Computed values

[r²SCAN] ScRuP (space group P-62m), neutral Sc antisite on the Ru site (Sc_{Ru}), 27-atom supercell: DOS within ~0.4 eV of EF = 0.367 states/eV per atom
[vdW-DF-cx] breithauptite (nickel antimonide), substitutional Ge impurity at the Sb site (Ge_{Sb}), 1/16 substitution: DOS within ~0.4 eV of EF = 0.524 states/eV per atom
[GGA-PBE] Sr2RuSnO6 (space group I4/m) (remark: not the ground state): DOS within ~0.4 eV of EF = 0.331 states/eV per atom, spin polarization ratio near the Fermi energy = -85.83 %, largest local spin magnetic moment μ_spin = 1.413 μ_B
[DFT-LDA] Ti3Ag (space group P63/mmc): DOS within ~0.4 eV of EF = 1.526 states/eV per atom
[GGA-PBEsol] Ba2Ag2CS (space group P-6m2), neutral vacant Ba site (Vac_{Ba}), 24-atom supercell: DOS within ~0.4 eV of EF = 0.365 states/eV per atom
[GGA-PBEsol] HfZrSi2 (space group Pmn21), neutral Hf vacancy, 32-atom cell: DOS within ~0.4 eV of EF = 0.379 states/eV per atom
[GGA-PBE] Re7B3 (space group P63mc), neutral vacant Re site (Vac_{Re}) (site 1 of 3), 40-atom supercell: DOS within ~0.4 eV of EF = 0.511 states/eV per atom
[GGA-PBEsol] Zr2InC MAX phase: DOS within ~0.4 eV of EF = 0.337 states/eV per atom